Simulation summary

Q: What does r2SCAN give for MoS2 with 5% WS2, doped with 10^16.8 cm⁻³ Ta, grown at 950 °C with anion share 1 and 10^−4 bar of hydrogen, annealed at 675 °C (remark: hydrogen from H2 or its compound with the anion, whichever gives it the lower chemical potential)?
A: The log₁₀(p/cm⁻³) is 16.69, the log₁₀ of the solubility C_sol in cm⁻³ is 20.53 and the supersaturation (μ − μ_sat) is -1.39 eV.

Task: estimate the r2SCAN+rVV10 result for MgI(0001) (P-3m1).
Answer: IP 4.65 eV